Calculations on rutile TiO2 with 1 Dy for Ti and 1 F for O in 16 formula units (lowest arrangement found, stress-free, space group Cm) with r²SCAN+rVV10 (remark: not checked against measurements; the rutile cell can't hold a distortion that may lower it) yield an ECoN(Dy) of 6, a greatest distance of any Dy atom from its ideal site of 0.18 Å, a greatest distance of any O atom from its ideal site of 0.32 Å and a greatest distance of any F atom from its ideal site of 0.08 Å.